Calculated properties

Crystal & Space group & Case & Method & Remark & Defect formation energy [eV] \\
\hline
rhombohedral Ti$_2$CoNi$_2$Si$_{10}$ & #166 & neutral antisite titanium on the silicon sublattice (next to 1 Ni, 3 Si and 3 Ti), 45-atom cell, μ$_i$ = μ$_i$(pure element) & DFT (LDA) & doubtful: it includes the strain energy of another functional's geometry & 1.6 \\
tetragonal Pd$_8$Ge & #139 & neutral palladium vacancy defect (next to 2 Ge and 10 Pd), Pd-rich limit, 27-atom supercell & DFT-PBEsol & - & 1.0 \\
hexagonal Ba$_3$Ca$_3$As$_2$P$_4$ & #189 & neutral arsenic interstitial, 36-atom cell, μ$_i$ = μ$_i$(pure element) & DFT-r2SCAN & - & 1.1 \\
orthorhombic Cd$_2$Hg$_2$STe$_3$ & #25 & neutral copper in an interstitial position, 32-atom cell, μ$_i$ = μ$_i$(pure element) & DFT-PBEsol & - & 1.4 \\
cubic SrAu$_4$Sn & #216 & neutral antisite tin on the gold sublattice, 24-atom cell, μ$_i$ = μ$_i$(pure element) & vdW-DF3-opt1 & doubtful: it includes the strain energy of another functional's geometry & 0.0 \\
tetragonal MgLa$_2$Ni$_3$Sb$_4$ & #115 & neutral lanthanum vacancy defect, 30-atom cell, μ$_i$ = μ$_i$(pure element) & DFT-PBEsol & - & 3.4 \\
Mg2Rh4SnGe & P4/mmm & neutral O interstitial, 32-atom cell, from the pure elements & MACE-MPA-0 (machine-learned potential) & - & 0.0 \\
rhombohedral VSn$_3$S$_8$ & #166 & neutral antisite sulfur on the tin sublattice, 24-atom cell, μ$_i$ = μ$_i$(pure element) & DFT-PBEsol & - & 2.0 \\
triclinic Sn$_3$Ge$_5$SeTe$_7$ & #1 & neutral tin vacancy defect (site 1 of 3), 32-atom cell, μ$_i$ = μ$_i$(pure element) & MACE-MPA-0 (machine-learned potential) & - & 0.4 \\
triclinic Y$_3$RhSi$_3$ & #2 & neutral yttrium vacancy defect (16-fold site), 28-atom cell, μ$_i$ = μ$_i$(pure element) & DFT-HSE06 & doubtful: it includes the strain energy of another functional's geometry & 4.0 \\
SnGe & P21 & neutral Ge vacancy (site 1 of 3), 24-atom cell, Sn-rich & MS-B86bl & doubtful: it includes the strain energy of another functional's geometry & 1.3 \\
BaB6 & Pm-3m & neutral Ba interstitial, 56-atom cell, Ba-rich & optB88-vdW & doubtful: it includes the strain energy of another functional's geometry & 10.1 \\
BaCuO2 & P3121 & neutral O vacancy, 36-atom cell, from the pure elements & DFT-HSE06 & doubtful: it includes the strain energy of another functional's geometry & 0.9 \\
monoclinic Na$_2$BiSbTe$_4$ & #10 & neutral antisite antimony on the bismuth sublattice, 32-atom cell, μ$_i$ = μ$_i$(pure element) & DFT-HSE06 & doubtful: it includes the strain energy of another functional's geometry & 0.4 \\
rhombohedral LaHf$_2$Zn$_9$ & #166 & neutral hafnium vacancy defect, 36-atom cell, μ$_i$ = μ$_i$(pure element) & DFT-PBEsol & - & 2.1 \\
orthorhombic GaB$_4$P$_5$ & #44 & neutral fluorine in an interstitial position, 30-atom cell, μ$_i$ = μ$_i$(pure element) & DFT-PBEsol & - & 0.4 \\
HfZr2Pd & P4/mmm & neutral Pd-on-Zr antisite, 32-atom cell, from the pure elements & DFT-r2SCAN & - & -0.3 \\
monoclinic In$_7$GaTe$_2$Se$_6$ & #6 & neutral indium vacancy defect (site 2 of 7), 32-atom cell, μ$_i$ = μ$_i$(pure element) & r2SCAN+D3(BJ) & - & 2.5 \\
monoclinic ScInAlN$_3$ & #10 & neutral nitrogen vacancy defect (next to 1 Al, 3 In and 2 Sc), 48-atom cell, μ$_i$ = μ$_i$(pure element) & DFT-PBEsol & - & 2.4 \\
tetragonal CaY$_3$Si$_8$ & #115 & neutral silicon vacancy defect (site 3 of 4), 24-atom cell, μ$_i$ = μ$_i$(pure element) & SevenNet-l3i5 (machine-learned potential) & doubtful: it relaxed to a cell whose proportions differ from the given one's by over 8% & -0.3 \\
tetragonal Yb$_5$Cu$_2$Cd & #140 & neutral ytterbium vacancy defect (14-fold site), 32-atom cell, μ$_i$ = μ$_i$(pure element) & DFT-HSE06 & doubtful: it includes the strain energy of another functional's geometry & 0.6 \\
Hf2V3Co & R-3m & neutral N interstitial, 24-atom cell, from the pure elements & DFT-r2SCAN & - & -1.3 \\
Zr$_2$TaS$_6$ & - & neutral sulfur vacancy defect (next to 2 Ta and 1 Zr) in a sheet, 27-atom cell, μ$_i$ = μ$_i$(pure element) & DFT-r2SCAN & - & 2.6 \\
tetragonal Pd$_2$AgSn & #123 & neutral silver interstitial, 32-atom cell, μ$_i$ = μ$_i$(pure element) & DFT-PBEsol & doubtful: a label or description may not fit the structure that was computed & 3.5 \\
MgTi2C & R-3m & neutral Mg vacancy, 28-atom cell, from the pure elements & PET-OMat-S (machine-learned potential) & - & 1.5 \\
triclinic Nb$_5$S$_2$ & #2 & neutral sulfur vacancy defect, Nb-rich limit, 28-atom supercell & DFT-HSE06 & doubtful: it includes the strain energy of another functional's geometry & 1.1 \\
SrTi2Nb2O6 & P4/mmm & neutral Ti-on-Nb antisite, 44-atom cell, from the pure elements & DFT (LDA) & doubtful: it includes the strain energy of another functional's geometry & -0.8 \\
PdGeTe & P213 & neutral Pd vacancy, 24-atom cell, from the pure elements & rev-vdW-DF2 & doubtful: it includes the strain energy of another functional's geometry & 2.1 \\
La2MnRh3Sb4 & P-4m2 & neutral Sb vacancy (site 3 of 3), 30-atom cell, from the pure elements & DFT-r2SCAN & - & 3.1 \\
InNbO4 & Pnc2 & neutral Nb interstitial, 24-atom cell, from the pure elements & PET-OMat-S+D3(BJ) (machine-learned potential) & - & 1.9 \\
rhombohedral Sc$_6$IrO$_{12}$ & #148 & neutral scandium vacancy defect, 38-atom cell, μ$_i$ = μ$_i$(pure element) & DFT-r2SCAN & doubtful & 13.4 \\
orthorhombic In$_2$Ga$_2$PAs$_3$ & #42 & neutral antisite arsenic on the phosphorus sublattice, 32-atom cell, μ$_i$ = μ$_i$(pure element) & DFT-HSE06 & doubtful: it includes the strain energy of another functional's geometry & 0.0 \\